ScAsSe2Te, sheet, on the lattice of ScSbSe2Te; DFT-HSE06 (remark: doubtful: the step to a band edge, which was taken from another method's bands, may not hold here); E_vac − E_VBM: 6.85 eV
Bi2SrO4, sheet, +1.5% in-plane biaxial strain; PBE+D3; CBM depth below vacuum: 1.93 eV
tetragonal CoSbO4 (No. 119), +1.6% (100) biaxial strain; DFT-PBE; DOS within ~0.2 eV of EF: 0.381 states/eV per atom; spin polarization near the Fermi level: -51.95 %; strain energy Es: 5.763 meV atom⁻¹; ⟨σ∥⟩ (tension positive): 4.825 GPa
beta-quartz SiO2; MACE-MPA-0 (machine-learned potential); energy per atom referenced to the Cm structure: 1.05 meV atom⁻¹
rhombohedral ordered Zn0.75Hg0.25Te (No. 160); Stillinger-Weber (force field); atomic volume: 29.6 A^3/atom
orthorhombic TiHfCuSb3 (No. 25); DFT-r2SCAN (remark: doubtful: it includes the strain energy of another functional's geometry); ΔEf: -0.35 eV per atom
trigonal AlGaAsSb (No. 156); MACE-MPA-0 (machine-learned potential); G_Hill: 27.79 GPa; Young's modulus E in the Hill approximation: 72.04 GPa; C11: 94.75 GPa; C12: 41.79 GPa; C13: 34.53 GPa; C33: 120.1 GPa
sphalerite-type CdTe, [111] axis strained uniaxially by -3%; PET-MAD-S 1.6 (machine-learned potential); strain energy Es: 4.336 meV atom⁻¹; uniaxial tensile stress (negative in compression): -1.350 GPa
Y2Fe17C3 (R-3m); DFT-PBEsol; lattice constant a: 8.469 Å; cell parameter along the c axis: 12.27 Å; ρ: 7.602 g/cc; mean NN distance: 2.029 Å
Nb3MoCo12 (P4/mmm), +1% biaxial strain in the (001) plane; SevenNet-0 (machine-learned potential); strain energy Es: 1.318 meV atom⁻¹; ⟨σ∥⟩ (tension positive): 1.698 GPa
HfMoN2 (P-6m2); vdW-DF-cx; atomic volume: 10.7 A^3/atom
tetragonal NbTaNa2O6 (No. 123); r2SCAN+rVV10; computed Eg: 2.11 eV